[r2SCAN+rVV10] O-deficient monoclinic ZrO2 (P21/c) with 4.69% of O sites vacant and uncompensated, Zr32O61 supercell, zero stress (remark: not checked against measurements): arithmetic mean of the Voigt and Reuss bulk moduli = 151 GPa, isotropic aggregate shear modulus, (G_V + G_R)/2 = 89 GPa